Calculated properties

Compound; Case; Method; Remark; Ligand uptake energy (negative = exothermic) [eV]
CoCl2(10-14) slab with one more CoCl2 unit; reaction Co(CH3CN)* + CH3CN(g) → Co(CH3CN)2* at the added Co atom (originally bonded to 4 Cl), 1.49 nm^2 surface supercell; r2SCAN+rVV10; not checked against measurements; -0.73